Simulation summary

| Crystal | Space group | System | Method | Remark | Defect formation energy at mid-gap [eV] |
|---|---|---|---|---|---|
| YIrF6 | R-3, No. 148 | oxygen dopant on a fluorine site (OF), under the most favorable growth conditions for the defect | r2SCAN with HSE06 band edges | further charges may be stable | 1.42 |
| chalcopyrite CuAlSe2 | I-42d, No. 122 | chromium dopant on a copper site (CrCu), under the most favorable growth conditions for the defect | r2SCAN with HSE06 band edges | - | 1.15 |
| Na14Cd2O9 | P-3 | Na vacancy, site 2c at 0 0 0.25, in the growth that favours it most | r2SCAN with HSE06 band edges | further charges may be stable | 0.77 |
| CdZn2S3 | Cc, No. 9 | indium dopant on a cadmium site (InCd), under the most favorable growth conditions for the defect | r2SCAN with HSE06 band edges | further charges may be stable | -0.24 |
| Ba2YTaO6 | I4/m | Tm on Y's site, in the growth that favours it most | r2SCAN with HSE06 band edges | further charges may be stable | 0.10 |
| AgPtO2 | P2/m, No. 10 | hydrogen interstitial (H_i), Δμ from equilibrium with the host's decomposition products | r2SCAN with HSE06 band edges | further charges may be stable | 1.17 |
| Hf3ZrO8 | P-1, No. 2 | oxygen monovacancy (VO), most favourable growth environment for this defect, position 2i, (x, y, z) = (0.43, 0.35, 0.83) | r2SCAN with HSE06 band edges | further charges may be stable | -0.69 |
| Y3Cu3Sb4 | I-43d | interstitial H, in the growth that favours it most | r2SCAN with HSE06 band edges | - | 1.45 |
| CdTe | - | nickel dopant on a cadmium site (NiCd), under the most favorable growth conditions for the defect | r2SCAN+rVV10 with HSE06 band edges | further charges may be stable | 0.83 |
| CaGa2Se4 | Fddd | V on Ga's site, site 32h at 0.08 0.3 0.25, in the growth that favours it most | r2SCAN with HSE06 band edges | - | 0.79 |
| ZnBe3Se4 | P-43m, No. 215 | aluminum dopant on a zinc site (AlZn), under the most favorable growth conditions for the defect | r2SCAN with HSE06 band edges | - | 0.16 |
| InSiTe | R-3m | Br on Te's site, in the growth that favours it most | r2SCAN+rVV10 with HSE06 band edges | further charges may be stable | 0.47 |